DFT results

According to DFT-LDA, MgAu2ZnAl(11-20) (P3m1, No. 156) (6.7 Å film) (remark: doubtful) has a mean density of states in a window of roughly ±0.2 eV centred on E_F of 0.291 states/eV per atom.
At the DFT (PBEsol) level, SrPdSi3(100) (I4mm, No. 107) (8.5 Å film) (remark: doubtful) shows a mean density of states in a window of roughly ±0.2 eV centred on E_F of 0.360 states/eV per atom.